DFT results

crystal, space group, system, theory, strain perpendicular to the (0001) plane [%]
CdZnTe2, R3m, -1.2% biaxial strain in the (0001) plane, GGA-PBE, 0.818